DFT results

P42/nmc tetragonal HfO2:(Al,H), Al on 3.12% of cation sites, H on 1.56% of anion sites, fully relaxed, single Hf31AlO63H SQS by r²SCAN+rVV10 (remark: the tetragonal cell is distorted, and is tetragonal only on average) => CN_eff(Al) 4.0, mean interatomic distance from Al to its bonded neighbors 1.806 angstrom, CN_eff(Hf) 6.5, mean interatomic distance from Hf to its bonded neighbors 2.126 angstrom, CN_eff(O) 3.2, mean interatomic distance from O to its bonded neighbors 2.114 angstrom